Calculated properties

formula & space group & theory & result & measured \\
\hline
Sc4InN3 & P63/mmc & r2SCAN+rVV10 & density 4.96 g/cm³; energy above competing phases 0 meV/atom; cohesive energy 6.07 eV/atom; states at Fermi level 0.24 per eV per atom & - \\
antifluorite magnesium stannide & - & DFT-r2SCAN & density 3.60 g/cm³; energy above competing phases -65 meV/atom; cohesive energy 2.49 eV/atom & density 3.59 g/cm³ (300 K, X-ray) \\
trigonal Na$_8$Tl$_7$Ni$_8$InF$_{48}$ & P312, no. 149 & DFT-HSE06 & density 5.05 g/cm³; energy above competing phases 14 meV/atom & - \\
orthorhombic Y$_2$InSn$_3$ & Cmmm, no. 65 & r2SCAN+rVV10 & density 7.05 g/cm³; energy above competing phases 18 meV/atom; cohesive energy 4.28 eV/atom; states at Fermi level 0.41 per eV per atom & - \\
hexagonal PrZn & P6$_3$/mmc, no. 194 & r2SCAN+rVV10 & density 6.78 g/cm³; states at Fermi level 0.547 per eV per atom & - \\
Ta4GaB & P4/mcc & DFT-r2SCAN & density 14.68 g/cm³; energy above competing phases -29 meV/atom; cohesive energy 7.30 eV/atom; states at Fermi level 0.48 per eV per atom & - \\
orthorhombic Mg$_2$CdS$_3$ & Fdd2, no. 43 & DFT-r2SCAN & density 3.04 g/cm³; energy above competing phases 19 meV/atom; cohesive energy 3.59 eV/atom & - \\
monoclinic ordered MgSnAs$_{0.5}$P$_{1.5}$ & C2, no. 5 & DFT-r2SCAN & density 3.68 g/cm³; energy above competing phases 2 meV/atom; cohesive energy 3.28 eV/atom & - \\
trigonal Bi$_2$Mg$_2$Te$_5$ & P-3m1, no. 164 & vdW-DF-cx & density 6.66 g/cm³; energy above competing phases 6 meV/atom & - \\
Zr4PS5 & C2/m & DFT-r2SCAN & density 4.36 g/cm³; energy above competing phases 25 meV/atom; cohesive energy 5.85 eV/atom; states at Fermi level 0.39 per eV per atom & - \\
monoclinic Ag$_2$MgGeSe$_2$S$_2$ & C2, no. 5 & DFT-r2SCAN & density 4.62 g/cm³; energy above competing phases 58 meV/atom; cohesive energy 3.37 eV/atom & - \\
Y8OsSi7O28 & Cm & revTPSS & density 4.35 g/cm³ & - \\
orthorhombic AuSc$_7$Hf$_{16}$N$_{16}$ & Fmmm, no. 69 & DFT-r2SCAN & density 10.56 g/cm³; energy above competing phases 262 meV/atom; cohesive energy 6.73 eV/atom; states at Fermi level 0.43 per eV per atom & - \\
orthorhombic aluminum fluoride & Cmcm, no. 63 & DFT-r2SCAN & density 2.86 g/cm³; energy above competing phases 8 meV/atom; cohesive energy 5.42 eV/atom & AlF3 (R-3c): cohesive energy 2067.5 kJ/mol (298 K, enthalpy of atomisation at 298.15 K); AlF3 (trigonal, R-3c): density 3.1 g/cm³ \\
Ag2B2SeS3 & C2 & DFT-r2SCAN & density 5.10 g/cm³; energy above competing phases 81 meV/atom; cohesive energy 3.95 eV/atom & - \\
rubidium-intercalated graphite (RbC$_8$) & - & DFT-r2SCAN & density 2.51 g/cm³; energy above competing phases -22 meV/atom; cohesive energy 6.91 eV/atom; states at Fermi level 0.19 per eV per atom & - \\
monoclinic Hg$_{12}$Cd$_{11}$NiO$_{24}$ & C2/m, no. 12 & DFT-r2SCAN & density 8.86 g/cm³; energy above competing phases 6 meV/atom; cohesive energy 2.72 eV/atom & - \\
LaWBO6 & P21 & DFT-r2SCAN & density 6.18 g/cm³; energy above competing phases 1 meV/atom; cohesive energy 6.79 eV/atom & - \\
Hf5TiN5 & C2/m & DFT-r2SCAN & density 12.45 g/cm³; energy above competing phases 71 meV/atom; cohesive energy 7.22 eV/atom; states at Fermi level 0.34 per eV per atom & - \\
tetragonal RbNa$_8$Ag$_4$ & I4/mmm, no. 139 & DFT-r2SCAN & density 3.22 g/cm³; energy above competing phases 67 meV/atom; cohesive energy 1.57 eV/atom; states at Fermi level 0.34 per eV per atom & - \\
huntite-type YAB & - & DFT-r2SCAN & density 3.74 g/cm³; energy above competing phases -19 meV/atom; cohesive energy 6.77 eV/atom & density 3.7 g/cm³ \\
La3Co2Sn7 & Cmmm & r2SCAN+rVV10 & density 7.76 g/cm³; energy above competing phases 3 meV/atom; cohesive energy 4.50 eV/atom; states at Fermi level 0.61 per eV per atom & - \\
K2(NO2)(NO3) & Cm & r2SCAN+rVV10 & density 2.24 g/cm³; energy above competing phases 25 meV/atom; cohesive energy 3.91 eV/atom & - \\
hexagonal ThTiGe$_3$ & P6$_3$/mmc, no. 194 & DFT-r2SCAN & density 8.35 g/cm³; energy above competing phases -16 meV/atom; cohesive energy 5.14 eV/atom; states at Fermi level 0.53 per eV per atom & - \\